crystal & space group & functional & result \\
\hline
SnB$_{2}$S$_{4}$ & Cccm & r2SCAN & heat of formation -0.45 eV/atom \\
Ca$_{2}$YAg$_{3}$ & P4/mmm & r2SCAN & resistivity ρ$_{a}$ at room temperature 16 μΩ-cm; ρ$_{c}$(300 K) 26 μΩ-cm \\